## cubic Mo [Im$\bar{3}$m], Al_Mo + N_i defect complex, 108-site supercell, 2.37 Å apart, sharing 2 host neighbours, N beside 5 Mo
DFT-r2SCAN results
minimum N-Mo distance: 1.92 angstrom